First-principles data

DFT-LDA gives a neutral Ba vacancy in BaMgS2O8 (R-3) (48-atom cell) a net spin moment of the cell of 2 μB and a largest spin moment on one atom of 0.127 μB.